Computed values

## gas-phase dissociative attachment (e + RuO2(OH)2 → OH⁻ + RuO2(OH))
PBE0-D3(BJ)//ωB97X-D3(BJ) results
remark: not checked against measurements
thermochemical threshold energy at 0 K: 1.20 eV

## gas-phase ion-pair formation e⁻ + ZnMe(SMe) → ZnMe⁺ + SMe⁻ + e⁻
CCSD(T)//ωB97X-D3(BJ) results
remark: not checked against measurements
thermochemical threshold energy at 0 K: 8.92 eV

## gas-phase dissociative ionization e⁻ + WO(OMe)2 → WO(OMe)⁺ + OCH3 + 2 e⁻
r2SCAN-D4//ωB97X-D3(BJ) results
remark: not checked against measurements; a ground state's spin is unsure
thermochemical threshold energy at 0 K: 12.31 eV

## dissociation of an isolated AsOF3 molecule into AsF3 and O⁻ upon capture of a free electron
B2GP-PLYP-D3(BJ)//ωB97X-D3(BJ) results
remark: not checked against measurements
thermochemical threshold energy at 0 K: 1.36 eV

## the gas-phase dissociative electron attachment e⁻ + BH2(OMe) → BH(OMe)⁻ + H
ωB97M-V//ωB97X-D3(BJ) results
remark: not checked against measurements
thermochemical threshold energy at 0 K: 4.32 eV

## ion-pair dissociation of gaseous InO into In⁺ and O⁻ by electron impact
B2GP-PLYP-D3(BJ)//ωB97X-D3(BJ) results
remark: not checked against measurements
thermochemical threshold energy at 0 K: 7.64 eV

## gas-phase dissociative electron attachment e⁻ + SnMe3Br → SnMe2Br + CH3⁻
CCSD(T)//ωB97X-D3(BJ) results
remark: not checked against measurements
thermochemical threshold energy at 0 K: 2.91 eV

## dissociation of an isolated MoO2Cl(NH2) molecule into MoO2(NH2) and Cl⁻ upon capture of a free electron
CCSD(T)//ωB97X-D3(BJ) results
remark: not checked against measurements; some of this molecule's thresholds have a large triples correction
thermochemical threshold energy at 0 K: 0.74 eV

## the gas-phase dissociative ionization e⁻ + Pd(O2CH)2 → Pd(O2CH)⁺ + O2CH + 2 e⁻
ωB97M-V//ωB97X-D3(BJ) results
remark: not checked against measurements
thermochemical threshold energy at 0 K: 12.40 eV

## the gas-phase dissociative ionization e⁻ + TiCl(NH2)2 → Ti(NH2)2⁺ + Cl + 2 e⁻
r2SCAN-D4//ωB97X-D3(BJ) results
remark: not checked against measurements
thermochemical threshold energy at 0 K: 11.48 eV

## gas-phase dissociative ionization e⁻ + TeHMe → TeMe⁺ + H + 2 e⁻
CCSD(T)//ωB97X-D3(BJ) results
remark: not checked against measurements
thermochemical threshold energy at 0 K: 11.02 eV

## process IrOBr3(g) + e⁻ → IrOBr2(g) + Br⁺(g) + 2e⁻
PBE0-D3(BJ)//ωB97X-D3(BJ) results
remark: not checked against measurements
thermochemical threshold energy at 0 K: 13.54 eV